When Ag<sub>7</sub>Co (Fm-3m) is calculated with r²SCAN (remark: not the ground state), the magnetic moment is 0.26 μB/atom.
When Mo<sub>2</sub>Si<sub>2</sub>V (P4/mbm) ((001) in-plane biaxial strain of -1.2%) is calculated with r²SCAN, the strain along the (001) plane normal is 1.324 %.